DFT results

| compound | symmetry | theory | electron DOS mass m_de [m_0] | effective density of states at the conduction band edge at room temperature [cm^-3] | E_CB2 − E_CB1 [eV] | effective mass of a hole (m*_h) [m_0] | hole DOS mass m_dh [m_0] | effective DOS N_v (T = 300 K) [cm^-3] |
|---|---|---|---|---|---|---|---|---|
| Zr3BiF15 | P-1 | r2SCAN | 5.6 | 3.3e+20 | 0.00 | 7.0 | 6.2 | 3.9e+20 |